Computed values

Calculations on the reaction (CH3)2NNH2* → CH3N(CH2)NH2* + H* on Rh(111) precovered with 9.9 CO per nm² (1.01 nm² cell) with optB88-vdW//rev-vdW-DF2 (remark: the same calculation in rev-vdW-DF2 missed its lab check on clean surfaces' barriers; the layer rearranges into a higher form than its reference, and a lower one may exist; any barrier to entering the layer is left out) yield a transition-state energy relative to the gas-phase reactant of -0.84 eV.
Calculations on the decomposition of adsorbed SiHCl3 to adsorbed SiCl3 and adsorbed H on silicon-terminated tetragonal WSi2(112) with 14.5 extra silicon atoms preadsorbed per square nanometer (1.24 nm² cell) with rev-vdW-DF2 (remark: this method missed its lab check on clean surfaces' barriers; the search may have missed a lower arrangement of the layer) yield a transition-state energy relative to the gas-phase reactant of 0.04 eV and a ΔΔE_TS (covered − clean, each vs. gas phase) of -0.02 eV.
With rev-vdW-DF2, we obtain for surface dissociation of HI* to H* + I* on Ir(111) precovered by iodine (5.8 atoms nm⁻²) (1.03 nm² cell) (remark: this method missed its lab check on clean surfaces' barriers; any barrier to entering the layer is left out) a transition-state energy relative to the gas-phase reactant of -0.68 eV.
Calculations on the reaction Ru(C6H6)(tmm)* → Ru(C6H6)* + tmm* on Ru(0001) precovered with 10.1 H per nm² (1.59 nm² cell, tmm: trimethylenemethane) with optB88-vdW//rev-vdW-DF2 (remark: the same calculation in rev-vdW-DF2 missed its lab check on clean surfaces' barriers; the barrier may be too high, as the path starts above the reactants' lowest state; the search may have missed a lower arrangement of the layer; the path may rise further; any barrier to entering the layer is left out; only an estimate, as no saddle converged) yield a transition-state energy relative to the gas-phase reactant of -0.69 eV.
Calculations on the reaction Mo(CH2CHCH2)Cp(CO)2* → Mo(CH2CHCH)Cp(CO)2* + H* on Mo(110) precovered with 11.4 O per nm² (1.75 nm² cell) with RPBE//rev-vdW-DF2 (remark: the layer has a lower arrangement that the search missed; the layer rearranges into a higher form than its reference, and a lower one may exist) yield a transition-state energy relative to the gas-phase reactant of 2.18 eV and a ΔΔE_TS (covered − clean, each vs. gas phase) of 3.65 eV.
With optB88-vdW//rev-vdW-DF2, we obtain for Co(CO)4* → Co(CO)3* + CO* over CoSi(100) terminated by Co and Si, Cl precoverage 6.8 nm⁻² (1.17 nm² cell) (remark: the same calculation in rev-vdW-DF2 missed its lab check on clean surfaces' barriers; the surface itself rearranges; the layer rearranges into a higher form than its reference, and a lower one may exist) a transition-state energy relative to the gas-phase reactant of -1.83 eV.
With rev-vdW-DF2, we obtain for Al(CH3)2Cl(ads) → Al(CH3)Cl(ads) + CH3(ads) on the Al-terminated (100) surface of RuAl at a CH3 precoverage of 6.5 nm⁻² (1.07 nm² cell) (remark: this method missed its lab check on clean surfaces' barriers; the saddle has no imaginary mode on a rigid slab; the layer rearranges into a higher form than its reference, and a lower one may exist) a transition-state energy relative to the gas-phase reactant of 0.87 eV.
With rev-vdW-DF2, we obtain for the reaction Al(CH3CH(CH2)CH3)3* → Al(CH3CH(CH2)CH3)2* + CH3CH(CH2)CH3* on Al-terminated θ-CuAl2(001) precovered with 7.1 Cl per nm² (1.83 nm² cell) (remark: this method missed its lab check on clean surfaces' barriers; the surface itself rearranges; the layer rearranges into a higher form than its reference, and a lower one may exist; any barrier to entering the layer is left out) a transition-state energy relative to the gas-phase reactant of -0.14 eV.